Computed values

Br-site Te in PdBr<sub>2</sub> in C2/c, monoclinic (dopant: Te, 12.5%) was studied in PBE+D3(BJ), where its calculated gap between filled and empty levels equals 0.000 eV.